{"formula": "In2AlN3", "sg": "P3m1", "case": "neutral Al-on-In antisite (site 1 of 2), 24-atom cell, from the pure elements", "xc": "MACE-MPA-0 (machine-learned potential)", "formation energy [eV]": -3.05}